Computed values

| Formula | Functional | Remark | Nearest-neighbour distance to Nb at the preferred adsorption site [Å] | Adatom z coordinate at its ground-state site, with the clean surface's topmost atom at z = 0 [Å] | Bader charge at the lowest-energy site [e] | Magnitude of the Hirshfeld atomic spin population N↑ − N↓ of the adatom at the minimum-energy site [μB] |
|---|---|---|---|---|---|---|
| single Nb adatom on a monolayer of Nb adopting the in-plane lattice of W(110) | r2SCAN+rVV10 | the added element's arrangement is assumed | 2.61 | 2.03 | -0.10 | 1.69 |
| a single Mo adatom on one layer of pseudomorphic Nb on Mo(110) | r2SCAN+rVV10 | the added element's arrangement is assumed | 2.46 | 1.83 | -0.45 | 0.00 |